Simulation summary

HSE06 on r2SCAN geometries run on indium zinc oxide (amorphous, 1 In per 2 Zn), In atom (bonded to 6 O; 3.44 Å from the defect) at two interstitial H from a split H2 (charge 0; as one H on metal and a hydroxyl; the metals nearest to either H are Zn at 1.6 Å, Zn at 2.4 Å, Zn at 2.4 Å, Zn at 2.5 Å and In at 2.6 Å) (remark: such values missed their lab check, which had only other elements; a learned potential made the glass) finished: nuclear quadrupole interaction constant C_Q(¹¹⁵In) = 188 MHz
r2SCAN+rVV10 run on (101)-oriented α-cristobalite SiO2 with a single-silanol surface concentration of 4.9 × 10¹⁴ cm⁻², N atom (in C10H26MoN3O; bonded to 2 C and Mo) of the adsorbed product of the step O-Mo(NtBu)2(NMe2)* + H2O → O-Mo(NtBu)(NHtBu)(NMe2)(OH)* (earlier: Mo(NtBu)2(NMe2)2 binds at O-H and loses NMe2 as HNMe2), adsorbed at a surface density of 0.61 × 10¹⁴ per cm² (remark: the product may have lower forms) finished: nitrogen–carbon bond length = 1.46 Å, nitrogen–molybdenum bond length = 1.93 Å, height z (z = 0 at the top heavy atom of the adsorbate-free surface) = 1.8 Å
r²SCAN run on N1 Nb1 (P-6m2), vacancy-assisted potassium migration, on the Nb sublattice, in a pair with one Nb vacancy (remark: a structure wasn't relaxed in its final electronic state) finished: q_Bader(K) at the transition state = 0.61 e, magnetic moment of K at the transition state = 0.07 μ_B, transition-state relaxation volume = 4.0 Å^3, closest K-N contact in the saddle-point configuration = 2.34 Å, closest K-Nb contact in the saddle-point configuration = 2.87 Å
LAK on r2SCAN geometries run on amorphous Ga2O3, O atom (bonded to 3 Ga; 1.98 Å from the defect) at interstitial H (charge -1; as a hydroxyl; nearest metals Ga at 2.3 Å, Ga at 2.5 Å, Ga at 2.7 Å, Ga at 2.8 Å and Ga at 3.0 Å) (remark: such values missed their lab check; a learned potential made the glass; metals trap two of the electrons; includes a lasting rearrangement of the glass) finished: NQCC C_Q for ¹⁷O = 3.60 MHz
optB86b-vdW on r2SCAN geometries run on N1 W2 (I41/amd), manganese diffusing interstitially finished: magnetic moment of Mn at the transition state = 0 μ_B
r²SCAN run on Ni atom inserted into amorphous Y2Si2O7, charge state -1, ground-state site in each structural model, averaged over models (remark: this method missed its lab check; a learned potential made the glass) finished: nearest-neighbor distance of Ni = 1.96 Å
binary-encounter-Bethe (BEB) theory on G0W0 levels//ωB97X-D3(BJ) run on gaseous TeCl2, name: tellurium dichloride (remark: not checked against measurements) finished: total electron-impact ionization cross section Q_ion(70 eV) = 12.1 Å², total electron-impact ionization cross section Q_ion(100 eV) = 11.3 Å², total electron-impact ionization cross section Q_ion(200 eV) = 8.39 Å², total electron-impact ionization cross section Q_ion(500 eV) = 4.68 Å², total electron-impact ionization cross section Q_ion(1000 eV) = 2.77 Å²
HSE run on bixbyite In2O3 (Ia-3), Ir on In's site, charge +3, spin 3/2, on the In site with 6 O at a mean 2.18 Å, about S6 symmetry, nucleus: In with 6 O at 2.12 to 2.29 Å, 6.11 Å from the atom with the most spin, mean of 6 alike (remark: the isotropic part lacks core polarization) finished: indium-115 isotropic HFC constant = -2.95 MHz, anisotropic ¹¹⁵In hyperfine interaction constant b (A∥ = a + 2b) = 0.14 MHz